Calculated properties

compound, system, functional, Wiberg bond index of the W–O bond to the leaving group, IAO partial charge of the central W [e], IAO partial charge of the leaving oxygen atom [e]
first intermediate in the cleavage of the W–O bond of the WO3 cluster model WO2(OH)-OWO2OH by H2PO4⁻ in water, "3 further explicit waters, etchant at 1 mol/L, a path on which the metal first binds the new group; at this point: with the bond whole and a new group other than water on the metal", ωB97M-V/SMD//B3LYP-D4, 0.39, 2.06, -0.85